First-principles data

ZnPd2Ta (P4/mmm, #123); PET-OMat-S (machine-learned potential) (remark: without LO-TO splitting); highest Γ-point phonon frequency: 201 cm-1
Hg2MgTe3 (Imm2, #44); PET-MAD-S 1.6+D3(BJ) (machine-learned potential) (remark: without LO-TO splitting); highest Γ-point phonon frequency: 252 cm-1